When a Si dangling bond (backed by three Si, a centre of the Pb family) near the interface of SiO2 on Si(001) (0.9 Å into the Si from interface 1, total charge +1, reaction: Si-H + H on an anion → bare Si + H2) is calculated with HSE (remark: one path at one site in one model; the H2 is bound to the site; may include a change elsewhere in the stack; the reactants have a lower arrangement; this method missed its lab check), the initial-state energy E_IS referenced to an isolated neutral DB, H2(g) and a hole at the silicon valence band edge is -0.36 eV.